Simulation summary

According to r2SCAN+U, K2Cu3(SeO3)4 [P-1] (temperature: 300) has a relative weight of four-phonon processes in the scattering of heat-conducting phonons at 300 K (r2SCAN+U Boltzmann transport) of 24.0 % and a mean free path at which the normalized cumulative κ$_{ph}$ reaches 0.5 at 300 K in r²SCAN+U BTE calculations of 7.4 nm.

At the r2SCAN+rVV10 level, ThBeN$_{2}$ [R$\bar{3}$m] shows an atomic volume of 16.4 Å3/atom.

At the r2SCAN+rVV10 level, the (111) surface of BaAg2Te2 [Pnma] shows a γ$_{surf}$ of 0.60 J/m2.

According to r2SCAN, LiCaBiN2 [Pmmm] has a ΔH$_{f}$ of -0.46 eV per atom.

At the r2SCAN+D4 level, Ge$_{3}$W$_{4}$Se$_{3}$S$_{8}$ [P3] shows a ρ of 5.98 g/cm^3 and an E$_{compound}$ − E$_{competing}$ phases of 37 meV/atom.

At the PBEsol level, LiMo2N3 [R-3m] shows a ρ of 7.09 g/cm^3 and a DOS at the Fermi level of 0.18 per eV per atom.

According to r2SCAN, hP6-WB$_{2}$ has a degree of current spin polarization (negative when minority-spin dominated) of 0.00 %, a minimum directional plasma frequency of 2.93 eV, a maximum plasma frequency over all directions of 4.42 eV, a ρλ product of 27.5 10⁻¹⁶ Ω m², a ρλ along the best axis of 18.0 10⁻¹⁶ Ω m² and a ρ$_{0λ}$ along the worst transport axis of 37.3 10⁻¹⁶ Ω m².

According to r2SCAN with the gap of HSE06, with independent particles, Sn$_{5}$MgY$_{2}$CaSr$_{3}$O$_{18}$ [P2$_{1}$/m] has a largest principal refractive index in the long-wavelength limit of 1.95 and an E$_{0}$ (Wemple-DiDomenico model) of 10.1 eV.

According to r2SCAN, the (111) surface plane of LuB$_{12}$ [Fm$\bar{3}$m] has a γ$_{surf}$ of 3.11 J/m2.

According to r2SCAN, Cd3SiP2S2 [P-4m2] has a total magnetic moment per atom of 0.00 μB/atom.

At the r2SCAN+U level, Na2NiHfO4 [C2/c] shows a maximum local moment m$_{max}$ of 1.69 μ_B, a volume magnetization μ$_{0M}$ of 0.00 T and an energy of the lowest non-ferromagnetic order relative to the ferromagnetic state of -1 meV per magnetic atom.

At the r2SCAN+rVV10 level, BaGaP₂N₅ [P2₁2₁2₁, #19] shows a ρ of 4.91 g/cm^3, an E$_{compound}$ − E$_{competing}$ phases of 35 meV/atom and a cohesive energy E$_{c}$ of 5.03 eV per atom.

According to DD-RSH-CAM with spin-orbit coupling, Ga2PSe [P63mc] has a theoretical band gap of 1.52 eV.

At the r2SCAN level, WTaN$_{2}$ [Pnma] shows an atomic volume of 10.5 Å3/atom.

According to r2SCAN+U, CuBe2O2F [R-3m] has an atomic volume of 8.4 Å3/atom.

At the HSE06 level, ZnBeGe2N4 [I-4] shows a theoretical band gap of 3.83 eV.